At the r²SCAN level, a Ca–F defect pair (Ca(Hf)–F(i)) in monoclinic HfO2 in P21/c, no. 14 (N↑ − N↓ equivalent to 1 μB at q = -2 and 0 μB at q = -3, higher-lying local minimum at q = -3) (remark: one charge is never the lowest (negative U); from an extrapolated curve; such barriers missed their lab check, and real ones can be far lower) shows a Marcus-theory energy barrier to electron capture, initial charge -2 of 0.38 eV.
According to HSE06, an As–Te defect pair (As(Si)–Te(Si)) in Si (total magnetic moment 1 μB for q = +2 and 0 μB for q = +1) (remark: it has rearranged away from the named sites; the pair isn't bound at some charges; other motions may carry the capture; one vibration describes it poorly; such barriers missed their lab check, and real ones can be far lower) has a Marcus-theory energy barrier to electron capture, initial charge +2 of 0.34 eV.